bare C54-TiSi2(001), surface Ti atom (bonded to H and 8 Si; 0.1 Å above the adsorbate-free surface's top heavy atom) beside intact adsorbed SiH4, coverage 0.64 per nm² | r2SCAN+rVV10 (remark: the thin slab distorts; the surface is metastable, as it has a lower form) | Ti–H bond length 1.93 angstrom | shortest Ti–Si bond 2.59 angstrom | maximum Ti–Si bond length 2.83 angstrom